Calculations on Ti substituting for Mn in MnFe2Al in Fm-3m (1 in 8) with GGA-PBEsol (remark: not the ground state) yield a N(E) within ~0.4 eV of E$_F$ of 0.993 states/eV per atom, an electron spin polarization in an energy window around E$_F$ of 58.34 %, a M$_{tot}$ per cell of 13.48 Bohr magnetons and a maximum atom-resolved spin moment of 2.174 Bohr magnetons.
Calculations on a neutral Mn vacancy (site 1 of 2) in MgMn2P2O8F2 in P-1 (30-atom cell) with r²SCAN yield a M$_{tot}$ per cell of 3 Bohr magnetons and a maximum atom-resolved spin moment of 2.635 Bohr magnetons.
With r²SCAN, we obtain for substitutional Ir on the Si site in FeSi$_2$ (iron silicide) in P4/mmm (sublattice concentration 1/16) a N(E) within ~0.4 eV of E$_F$ of 0.327 states/eV per atom.
Calculations on the (001) surface of K2TlCl3 in Immm (13.3 Å film) with HISS (remark: doubtful: it includes the strain energy of another functional's geometry) yield a γ$_{surf}$ of 0.26 J/m2.
With r²SCAN, we obtain for ordered Cd$_{0.25}$Hg$_{0.25}$Zn$_{0.5}$Te in I$\bar{4}$ a G$_{VRH}$ of 19.26 GPa, a Hill-averaged Young's modulus of 50.55 GPa, a max. Γ phonon freq. (computed cell) of 176.4 cm-1, a formation energy referenced to the I$\bar{4}$2d phases of HgZnTe$_2$ and CdZnTe$_2$ of 0.440 meV atom⁻¹, a Hill-averaged Poisson ratio of 0.312 and a longitudinal sound speed in the polycrystalline material of 3.353 km/s.
Calculations on NiHfAs$_2$ (nickel hafnium arsenide) in Pnma with r²SCAN yield an a-axis length of 5.648 Å, a b of 3.612 Å, a length of lattice vector c of 13.02 Å, a density ρ of 9.678 g cm⁻³, an average distance from each atom to its closest neighbor of 2.464 Å and a shortest interatomic distance of 2.380 Å.
Calculations on Mg2Pd4Pt2B in I4/mmm with GGA-PBEsol yield a heat of formation of -0.64 eV/atom.
With AM05, we obtain for substitutional P on the O site (next to 6 Sr) in ordered Ba$_{0.25}$Sr$_{0.75}$O in Pm$\bar{3}$m (sublattice concentration 1/16) a M$_{tot}$ per cell of 0.998 Bohr magnetons.